First-principles data

* zircon (ZrSiO₄), Ru at an interstitial site (Ruᵢ): HSE06 (remark: a lower state may be missing; a charge may not be stable; this method missed its lab check on levels) 300 K emission peak width (FWHM) for capture of a VBM hole by the +1 charge state 0.83 eV
* MgSe₂Zn [P4̄m2], Ge substitutional on Mg (GeMg), chemically ordered alloy: HSE06 (remark: a charge may not be stable) emission FWHM at 300 K for electron capture in charge state +2 0.46 eV
* Al₇GaN₈ [Cm], Ba substitutional on Al (BaAl), ordered compound, not a random alloy, Wyckoff site 2a, 4 × N at d_avg = 1.90 Å: DD-RSH-CAM (remark: a lower state may be missing; this method missed its lab check on levels) emission FWHM at 300 K for electron capture in charge state 0 0.60 eV
* Al₇InN₈ [Cm], vanadium substitutional on Al, chemically ordered alloy, 4b site, 4 N neighbors, mean bond length 1.90 Å: HSE06 (remark: this method missed its lab check on levels) emission FWHM at 300 K for electron capture in charge state +1 0.67 eV
* YAG (Y3Al5O12) [Ia-3d], vanadium (V, which isn't a vacancy) on Y's site: HSE06 (remark: this method missed its lab check on levels) 300 K emission peak width (FWHM) for capture of a VBM hole by the -1 charge state 0.72 eV
* Al₃InP₄ [P4̄3m], Rh substitutional on Al (RhAl), chemically ordered alloy: DD-RSH-CAM emission FWHM at 300 K for electron capture in charge state +1 0.24 eV
* CdMg₃Te₄ [P4̄3m], Ir substitutional on Mg (IrMg), chemically ordered alloy: HSE06 300 K emission peak width (FWHM) for capture of a VBM hole by the -1 charge state 0.32 eV
* rhombohedral LaAlO3 [R-3c], Pt on La's site: DD-RSH-CAM 300 K emission peak width (FWHM) for capture of a VBM hole by the -1 charge state 0.73 eV
* Zn2SnO4 [P4122], Sr on Zn's site, on the 4c site with 4 O neighbours at a mean 1.99 Å: DD-RSH-CAM emission FWHM at 300 K for electron capture in charge state +1 0.65 eV
* cadmium(II) telluride, Zr substitutional on Cd (ZrCd): DD-RSH-CAM emission FWHM at 300 K for electron capture in charge state +2 0.25 eV
* hafnium zirconate [P2₁], Co at an interstitial site (Coᵢ), chemically ordered alloy: HSE06 (remark: a lower state may be missing; this method missed its lab check on levels) emission FWHM at 300 K for electron capture in charge state +2 0.63 eV
* galena (PbS) [Fm-3m], Ge on S's site: HSE06 (remark: a lower state may be missing; this method missed its lab check on levels) emission FWHM at 300 K for electron capture in charge state -1 0.24 eV
* MgSe₄Zn₃ [P4̄3m], Sb substitutional on Zn (SbZn), chemically ordered alloy: HSE06 300 K emission peak width (FWHM) for capture of a VBM hole by the 0 charge state 0.48 eV
* ceria (ceric oxide), Ni substitutional on Ce (NiCe): DD-RSH-CAM (remark: this method missed its lab check on levels) emission FWHM at 300 K for electron capture in charge state +1 0.88 eV
* Al2SbAs [P-4m2], interstitial Ti, an ordered alloy: HSE06 (remark: a lower state may be missing; this method missed its lab check on levels) emission FWHM at 300 K for electron capture in charge state +2 0.20 eV
* MgO₂Zn [Pmc2₁], Mn substitutional on Zn (MnZn), chemically ordered alloy: HSE06 (remark: this method missed its lab check on levels) emission FWHM at 300 K for electron capture in charge state +1 0.81 eV
* cubic strontium titanium trioxide [Pm3̄m], Ir substitutional on Sr (IrSr): DD-RSH-CAM emission FWHM at 300 K for electron capture in charge state +2 0.66 eV
* boron nitride [F4̄3m], K substitutional on B (KB): DD-RSH-CAM (remark: not converged with the cell's size) emission FWHM at 300 K for electron capture in charge state -1 0.75 eV
* InAlP2 [P-4m2], Ge on In's site: HSE06 (remark: a lower state may be missing; this method missed its lab check on levels) 300 K emission peak width (FWHM) for capture of a VBM hole by the 0 charge state 0.28 eV
* AlGa₃P₄ [P4̄3m], Rh substitutional on Al (RhAl), chemically ordered alloy: HSE06 (remark: a lower state may be missing; a charge may not be stable) emission FWHM at 300 K for electron capture in charge state +1 0.27 eV
* Al₃As₄In [P4̄3m], Ge substitutional on As (GeAs), chemically ordered alloy: HSE06 (remark: not checked against measurements) emission FWHM at 300 K for electron capture in charge state 0 0.30 eV
* S₃SeZn₄ [P4̄3m], Sb substitutional on S (SbS), chemically ordered alloy: DD-RSH-CAM (remark: this method missed its lab check on levels) emission FWHM at 300 K for electron capture in charge state 0 0.38 eV
* zinc-blende ZnS [F-43m], interstitial Fe: HSE06 (remark: a lower state may be missing; this method missed its lab check on levels) emission FWHM at 300 K for electron capture in charge state +2 0.35 eV
* magnesium aluminium oxide spinel [Fd3̄m], Gd substitutional on Al (GdAl): DD-RSH-CAM (remark: the carriers may be the host's own) emission FWHM at 300 K for electron capture in charge state +1 0.81 eV
* rutile SnO2 [P42/mnm], K on Sn's site: DD-RSH-CAM emission FWHM at 300 K for electron capture in charge state +1 0.69 eV
* fluorite calcium difluoride, Au substitutional on Ca (AuCa): HSE06 emission FWHM at 300 K for electron capture in charge state 0 0.91 eV
* rutile GeO2 [P42/mnm], Mn on Ge's site: HSE06 (remark: this method missed its lab check on levels) 300 K emission peak width (FWHM) for capture of a VBM hole by the -1 charge state 0.73 eV
* MgSe₈Zn₇ [F4̄3m], Hf substitutional on Zn (HfZn), chemically ordered alloy, 4b site, 4 Se neighbors, mean bond length 2.47 Å: DD-RSH-CAM (remark: a lower state may be missing) 300 K emission peak width (FWHM) for capture of a VBM hole by the +1 charge state 0.31 eV
* CdI2-type hafnium(IV) sulfide, Cd substitutional on Hf (CdHf): DD-RSH-CAM (remark: not converged with the cell's size; a charge may not be stable) emission FWHM at 300 K for electron capture in charge state -1 0.29 eV
* tetragonal PbTiO3 [P4mm], Ir on Pb's site: HSE06 emission FWHM at 300 K for electron capture in charge state 0 0.62 eV